{"compound": "K2MnIrO6", "space_group": "Fm-3m", "method": "r2SCAN+U", "V/N [Å^3/atom]": 11.6}
{"compound": "Cs4LaTaP4", "space_group": "I222", "method": "r²SCAN", "heat of formation [eV/atom]": -0.80}
{"compound": "CsMgNpS3", "space_group": "Cmcm", "method": "r²SCAN", "K0 [GPa]": 25}
{"compound": "Rb3TlO3", "space_group": "C2/m", "method": "r2SCAN+rVV10", "heat of formation [eV/atom]": -1.25}
{"compound": "IrTeBr", "space_group": "P63mc", "method": "r2SCAN+D4", "crystallographic density Dx [g/cm³]": 8.61, "formation energy ΔEcp relative to the most competing phases [meV atom⁻¹]": 34}
{"compound": "RbKAgF6", "space_group": "Cm", "method": "r²SCAN", "V/N [Å^3/atom]": 15.7}
{"compound": "K3RhO3", "space_group": "P-1", "method": "r²SCAN", "V/N [Å^3/atom]": 18.0}
{"compound": "PaTc2Sn", "space_group": "Fm-3m", "method": "r²SCAN", "heat of formation [eV/atom]": -0.24}